DFT results

Calculations on orthorhombic IrPtCu9Al (space group Imm2, No. 44) (biaxially strained by -3% in the (001) plane) with DFT-LDA yield an average volume per atom of 11.6 Å³ per atom.